monoclinic Sr2Li2HfSe5 [C2/m] / HSE06 hybrid DFT / average bond length from Sr to its 7 closest atoms: 3.184 Å